According to PET-MAD-S 1.6 (machine-learned potential), monoclinic WMo2N3 (C2/m) has a bulk modulus B of 311 GPa.